{"compound": "(11-20) hexagonal MnTe surface", "space_group": "P6_3/mmc, #194", "system": "8.3 Å thick film", "method": "DFT-PBEsol", "remark": "not the ground state", "surface energy [J/m²]": 0.6}
{"compound": "Sb2Se3", "system": "neutral Sb vacancy (3-fold site) in a sheet, supercell of 30 atoms", "method": "DFT (LDA)", "remark": "doubtful", "vacuum work function [eV]": 5.5}